Crystal & Space group & System & Functional & Cell volume per atom [A^3/atom] \\
\hline
Ru$_2$NbZrSi$_2$ & Pm & under 2 GPa & DFT-r2SCAN & 15.2 \\